Crystal  Symmetry  System  Functional  Result
WCrNi₆  Pmm2, no. 25  +2% strain applied along the [010] axis  DFT (r2SCAN)  total magnetic moment per atom 0.00 μ_B/atom
Sn2ZrS4Te2  P-3m1  at 8 GPa  r2SCAN+rVV10  cell length a 3.657 Å; lattice parameter c 17.25 Å; crystal density 5.919 g/cc; mean nearest-neighbor separation 2.619 Å; distance from sulfur to the closest atom in its first coordination shell 2.552 Å; largest S–ligand distance in the first coordination shell 2.556 Å
ZrTiSe3Te  Cm  -2% biaxial strain in the (100) plane  r2SCAN+rVV10  atomic volume 24.7 Å^3/atom
CrIr₃Ru₂  Amm2, no. 38  -1.5% strain applied along the [010] axis  SevenNet-0 (machine-learned potential)  atomic volume 13.8 Å^3/atom